DFT results

Within r²SCAN+rVV10, the reaction Si-O + HBr → Si-Br + H-O of one molecule with one Si-O bond in Si2N2O in non-crystalline form (product of the attack on Si with 2 O and 2 N neighbours, at one 1.62 Å bond chosen for a low-lying transition state, the departing O joined to 2 Si at 120° to the bond) (remark: a learned potential made the glass; the attacked bond doesn't fully break) is found to have a Bader charge of the attacked Si of 3.09 e, a Bader charge of the leaving O of -1.59 e, a Bader charge of the molecule's Br of -0.70 e and a Bader charge of the transferred H of 0.70 e.
Within r²SCAN+rVV10, the reaction Si-N + NH3 → Si-NH2 + H-N of one molecule with one Si-N bond in a-SiN:H ([H] = 20 at.%, cell composition Si44N62H26) (before exposure to the molecule, at a single typical 1.75 Å bond, target Si 4-fold coordinated by N, leaving N 3-fold by Si at 116° and 125° to the bond) (remark: the glass is a bond-switching model) is found to have a Bader charge of the attacked Si of 3.13 e and a Bader charge of the leaving N of -2.33 e.
Within r²SCAN+rVV10, the reaction Si-O + NH3 → Si-NH2 + H-O of one molecule with one Si-O bond in organosilicate glass (SiCOH) in porous form (methyl:Si = 2:3, cell formula Si27C18O45H54) (at one 1.62 Å bond picked as typical, with the attacked Si bonded to 3 O and 1 C, and the leaving O to 2 Si at an angle of 141° to the bond, before the molecule comes) (remark: the glass is a bond-switching model) is found to have a Bader charge of the attacked Si of 3.15 e and a Bader charge of the leaving O of -1.64 e.
Within r²SCAN+rVV10, the reaction Si-O + H2O → Si-OH + H-O of one molecule with one Si-O bond in BPSG with an atomic ratio B:P:Si = 3:2:14 (modeled as Si28B6P4O75) (at one 1.65 Å bond picked for a low product, with the attacked Si bonded to 4 O, and the leaving O to 1 P and 1 Si at an angle of 137° to the bond, with the molecule beside it, before it reacts) (remark: the glass is a bond-switching model) is found to have a Bader charge of the attacked Si of 3.27 e, a Bader charge of the leaving O of -1.59 e, a Bader charge of the molecule's O of -1.28 e and a Bader charge of the transferred H of 0.63 e.
The reaction Si-O + NH3 → Si-NH2 + H-O of one molecule with one Si-O bond in Si32C16O48H32 model of organosilicate glass (SiCOH) in which one bridge in four is CH2 (initial adsorbate-free structure, one representative bond, r = 1.62 Å, attacked atom Si (neighbors O ×4), leaving atom O (neighbors Si ×2, bond angle 136°)) was studied in r²SCAN+rVV10 (remark: the glass is a bond-switching model), where its Bader charge of the attacked Si equals 3.26 e and its Bader charge of the leaving O equals -1.64 e.
The reaction Si-N + NH3 → Si-NH2 + H-N of one molecule with one Si-N bond in hydrogenated amorphous silicon carbonitride (SiCN:H) with 39% H (modelled as Si36N22C28H54) (at one 1.72 Å bond picked as typical, with the attacked Si bonded to 3 N and 1 C, and the leaving N to 1 H and 2 Si at angles of 118° and 128° to the bond, in the product) was studied in r²SCAN+rVV10 (remark: the glass is a bond-switching model; other bonds change too), where its Bader charge of the attacked Si equals 3.04 e, its Bader charge of the leaving N equals -1.55 e, its Bader charge of the molecule's N equals -1.78 e and its Bader charge of the transferred H equals 0.38 e.
The reaction Si-CH3 + NH3 → Si-NH2 + CH4 of one molecule with one Si-CH3 bond in hydrogenated amorphous silicon carbide (SiC:H) with 42% H (modelled as Si40C44H60) (at one 1.88 Å bond picked as typical, with the attacked Si bonded to 4 C, and the leaving C to 3 H and 1 Si at angles of 106°, 108° and 120° to the bond, at the transition state) was studied in r²SCAN+rVV10 (remark: the glass is a bond-switching model), where its Bader charge of the attacked Si equals 2.76 e, its Bader charge of the leaving C equals -0.41 e, its Bader charge of the molecule's N equals -1.46 e and its Bader charge of the transferred H equals 0.50 e.
Within r²SCAN+rVV10, the reaction Si-O + HCl → Si-Cl + H-O of one molecule with one Si-O bond in P-doped silica glass (PSG, atomic P/Si = 1/8, Si32P4O74 supercell) (single typical site, bond length 1.62 Å, target Si coordination: 4 O, leaving O coordination: 2 Si, bond angle at O: 141°, molecule alongside but not yet reacted) (remark: the glass is a bond-switching model) is found to have a Bader charge of the attacked Si of 3.27 e, a Bader charge of the leaving O of -1.63 e, a Bader charge of the molecule's Cl of -0.49 e and a Bader charge of the transferred H of 0.45 e.
Within r²SCAN+rVV10, the reaction Si-O + HF → Si-F + H-O of one molecule with one Si-O bond in low-density amorphous form of SiO2 (initial adsorbate-free structure, one representative bond, r = 1.62 Å, attacked atom Si (neighbors O ×4), leaving atom O (neighbors Si ×2, bond angle 125°)) (remark: the glass is a bond-switching model) is found to have a Bader charge of the attacked Si of 3.26 e and a Bader charge of the leaving O of -1.63 e.
Within r²SCAN+rVV10, the reaction Si-F + HF → Si-F + HF of one molecule with one Si-F bond in fluorinated silica glass (SiOF) at 7 at.% F (simulated as Si36F8O68) (at one 1.59 Å bond picked for a low product, with the attacked Si bonded to 1 F and 3 O, and the leaving F to 1 Si, before the molecule comes) (remark: the glass is a bond-switching model) is found to have a Bader charge of the attacked Si of 3.27 e and a Bader charge of the leaving F of -0.85 e.
Within r²SCAN+rVV10, the reaction Si-H + H2O → Si-OH + H2 of one molecule with one Si-H bond in silicon-rich amorphous SiN:H network in which H makes up 13% of the atoms (Si52N56H16 cell) (at one 1.49 Å bond picked for a low transition state and for a low product, with the attacked Si bonded to 2 H and 2 N, and the leaving H to 1 Si, before the molecule comes) (remark: the glass is a bond-switching model) is found to have a Bader charge of the attacked Si of 2.90 e and a Bader charge of the leaving H of -0.68 e.
The reaction Si-Si + HF → Si-F + H-Si of one molecule with one Si-Si bond in a-Si:H with 10 at.% H (H12Si108 model) (at one 2.36 Å bond picked as typical, with the attacked Si bonded to 4 Si, and the leaving Si to 4 Si at angles of 88°, 102° and 111° to the bond, at the transition state) was studied in r²SCAN+rVV10 (remark: a learned potential made the glass; the highest of 2 saddles), where its Bader charge of the attacked Si equals 0.14 e, its Bader charge of the leaving Si equals -0.06 e, its Bader charge of the molecule's F equals -0.75 e and its Bader charge of the transferred H equals -0.01 e.
The reaction Si-Si + H2O → Si-OH + H-Si of one molecule with one Si-Si bond in amorphous SiOₓ with x = 1.5 (modelled as Si44O66) (at one 2.31 Å bond picked as typical, with the attacked Si bonded to 1 O and 3 Si, and the leaving Si to 3 O and 1 Si at angles of 105°, 111° and 116° to the bond, before the molecule comes) was studied in r²SCAN+rVV10 (remark: the glass is a bond-switching model), where its Bader charge of the attacked Si equals 1.27 e and its Bader charge of the leaving Si equals 2.32 e.
Within r²SCAN+rVV10, the reaction Si-O + H2O → Si-OH + H-O of one molecule with one Si-O bond in Al2SiO5 in non-crystalline form (at one 1.61 Å bond picked for a low product, with the attacked Si bonded to 4 O, and the leaving O to 1 Si and 1 Al at an angle of 113° to the bond, in the product) (remark: a learned potential made the glass; other bonds change too) is found to have a Bader charge of the attacked Si of 3.23 e, a Bader charge of the leaving O of -1.42 e, a Bader charge of the molecule's O of -1.52 e and a Bader charge of the transferred H of 0.64 e.
The reaction Si-O + H2 → Si-H + H-O of one molecule with one Si-O bond in organosilicate glass (SiCOH) with one methyl group to each Si (modelled as Si22C22O33H66) (at one 1.63 Å bond picked for a low transition state, with the attacked Si bonded to 3 O and 1 C, and the leaving O to 2 Si at an angle of 132° to the bond, with the molecule beside it, before it reacts) was studied in r²SCAN+rVV10 (remark: the glass is a bond-switching model), where its Bader charge of the attacked Si equals 3.16 e, its Bader charge of the leaving O equals -1.64 e, its Bader charge of the molecule's attacking H equals -0.02 e and its Bader charge of the transferred H equals 0.02 e.
The reaction Si-O + NH3 → Si-NH2 + H-O of one molecule with one Si-O bond in methylated silica glass (SiCOH) with three Si atoms per methyl group (simulation cell Si30C10O55H30) (in the activated complex for reaction at Si in 4-fold O coordination, cleaving a typical 1.61 Å bond to O that links 2 Si at an angle of 132°) was studied in r²SCAN+rVV10 (remark: the glass is a bond-switching model), where its Bader charge of the attacked Si equals 3.24 e, its Bader charge of the leaving O equals -1.54 e, its Bader charge of the molecule's N equals -1.54 e and its Bader charge of the transferred H equals 0.64 e.
The reaction Si-O + H2O → Si-OH + H-O of one molecule with one Si-O bond in borosilicate glass with four B to 15 Si (modelled as Si30B8O72) (at one 1.63 Å bond picked as typical, with the attacked Si bonded to 4 O, and the leaving O to 2 Si at an angle of 140° to the bond, with the molecule beside it, before it reacts) was studied in r²SCAN+rVV10 (remark: the glass is a bond-switching model), where its Bader charge of the attacked Si equals 3.26 e, its Bader charge of the leaving O equals -1.64 e, its Bader charge of the molecule's O equals -1.25 e and its Bader charge of the transferred H equals 0.63 e.
The reaction Si-O + HCl → Si-Cl + H-O of one molecule with one Si-O bond in hydrogen-free silicon oxycarbide glass with 9 atomic percent carbon (simulated as Si42C10O64) (in the activated complex for reaction at Si in 4-fold O coordination, cleaving a typical 1.63 Å bond to O that links 2 Si at an angle of 134°) was studied in r²SCAN+rVV10 (remark: the glass is a bond-switching model; the attacked bond doesn't fully break), where its Bader charge of the attacked Si equals 3.21 e, its Bader charge of the leaving O equals -1.57 e, its Bader charge of the molecule's Cl equals -0.74 e and its Bader charge of the transferred H equals 0.70 e.
Within r²SCAN+rVV10, the reaction Si-O + NH3 → Si-NH2 + H-O of one molecule with one Si-O bond in amorphous MgSiO3 (at one 1.63 Å bond picked as typical, with the attacked Si bonded to 4 O, and the leaving O to 2 Si at an angle of 125° to the bond, at the transition state) (remark: a learned potential made the glass; other bonds change too) is found to have a Bader charge of the attacked Si of 3.18 e, a Bader charge of the leaving O of -1.54 e, a Bader charge of the molecule's N of -1.62 e and a Bader charge of the transferred H of 0.64 e.
The reaction Si-C + H2O → Si-OH + H-C of one molecule with one Si-C bond in amorphous SiOCN containing 11 atomic percent hydrogen (modeled as Si40O40N18C10H14) (at one 1.88 Å bond picked as typical, with the attacked Si bonded to 2 O, 1 N and 1 C, and the leaving C to 2 H and 2 Si at angles of 106°, 106° and 129° to the bond, at the transition state) was studied in r²SCAN+rVV10 (remark: the glass is a bond-switching model), where its Bader charge of the attacked Si equals 3.16 e, its Bader charge of the leaving C equals -1.37 e, its Bader charge of the molecule's O equals -1.42 e and its Bader charge of the transferred H equals 0.57 e.
The reaction Si-O + H2O → Si-OH + H-O of one molecule with one Si-O bond in Y2Si2O7 in non-crystalline form (at one 1.57 Å bond picked for a low transition state, with the attacked Si bonded to 4 O, and the leaving O to 1 Si and 1 Y at an angle of 139° to the bond, in the product) was studied in r²SCAN+rVV10 (remark: a learned potential made the glass; other bonds change too; the attacked bond doesn't fully break), where its Bader charge of the attacked Si equals 3.24 e, its Bader charge of the leaving O equals -1.50 e, its Bader charge of the molecule's O equals -1.48 e and its Bader charge of the transferred H equals 0.66 e.
The reaction Si-N + NH3 → Si-NH2 + H-N of one molecule with one Si-N bond in hydrogenated amorphous silicon carbonitride (SiCN:H) with 21% H (modelled as Si46N32C26H28) (at one 1.86 Å bond picked as typical, with the attacked Si bonded to 2 N and 2 C, and the leaving N to 3 Si at angles of 117° and 128° to the bond, at the transition state) was studied in r²SCAN+rVV10 (remark: the glass is a bond-switching model; a higher saddle may lie on the way), where its Bader charge of the attacked Si equals 2.68 e, its Bader charge of the leaving N equals -2.13 e, its Bader charge of the molecule's N equals -1.46 e and its Bader charge of the transferred H equals 0.47 e.
The reaction Si-OH + HF → Si-F + H2O of one molecule with one Si-OH bond in amorphous SiO2 with one OH group to six Si (modelled as Si36O75H6) (at one 1.61 Å bond picked as typical, with the attacked Si bonded to 4 O, and the leaving O to 1 H and 1 Si at an angle of 119° to the bond, at the transition state) was studied in r²SCAN+rVV10 (remark: the glass is a bond-switching model; a higher saddle may lie on the way), where its Bader charge of the attacked Si equals 3.26 e, its Bader charge of the leaving O equals -1.41 e, its Bader charge of the molecule's F equals -0.79 e and its Bader charge of the transferred H equals 0.68 e.